Calculated properties

monoclinic Ga₂O₃, Pd on the Ga site (Pd_{Ga}), charge 0, spin 1/2, on the Ga site with 6 O at a mean 2.00 Å, about C1 symmetry, nucleus: O with 2 Ga at 1.83 to 1.84 Å and 1 Pd at 2.00 Å, 2.0 Å from the atom with the most spin; DFT-HSE06; principal component of A(¹⁷O) with the smallest absolute value: -11.4 MHz; ¹⁷O HFC principal value A_ii (second largest in magnitude): -11.6 MHz; largest-magnitude principal value of the ¹⁷O hyperfine tensor: -16.8 MHz; A_iso^core(¹⁷O): 0.49 MHz
tetragonal P42/nmc HfO₂ with Ag substituting 6.25% of the cation sites and charge-compensating vacancies on 4.69% of the O sites, stress-free, one quasi-random Hf30Ag2O61 cell; DFT (LDA) (remark: the same calculation in r2SCAN+rVV10 missed its lab check; the tetragonal cell is distorted, and is tetragonal only on average); energy difference from the polar Pca2_1 phase, E − E(Pca2_1): -19.9 meV per formula unit
Al (space group Fm3̄m), Co dissolved; DFT-r2SCAN (remark: this method missed its lab check on differences between solutes); activation energy for vacancy-mediated diffusion at equilibrium, referenced to the most stable site: 2.07 eV
SiO₂(101) (α-cristobalite, 4.9 single silanols/nm²), band of the rock of CH3 bonded to N (mixed with the antisymmetric N-C stretch of CH3 bonded to N; the 3rd highest in wavenumber of 3 such; 6 modes per cell) at the reacting site after the step Mg-O-H* + Hf(NMe2)4 → Mg-O-Hf(NMe2)3* + HNMe2 (earlier: MgCp2 binds at O-H and loses Cp as CpH, then H2O replaces the grafted group's Cp with OH, releasing CpH), 1.6 nm² cell; rev-vdW-DF2 (remark: such values missed their lab check in r2SCAN+rVV10; the product may have lower forms); intensity-weighted band center in the harmonic approximation: 1043 1/cm